Computed values

| Crystal | Case | Method | Remark | Hf 4f7/2 binding energy (referenced to the vacuum level of the adsorbate-free surface, calibrated to one measured line) [eV] |
|---|---|---|---|---|
| hydroxyl-covered monoclinic HfO2(-111) with OH densities of 2.3 nm⁻² (terminal) and 2.3 nm⁻² (bridging) | surface Hf atom (bonded to 6 O, and to F of the adsorbate; 1.9 Å below the adsorbate-free surface's top heavy atom) beside intact adsorbed CF4, coverage 0.76 × 10¹⁴ cm⁻² | PBEsol ΔSCF on r²SCAN+rVV10 geometries | its lab check passed, but had no case like this; its calibration, in a metal, may not carry over; less sure for a transition metal in a compound | 21.19 |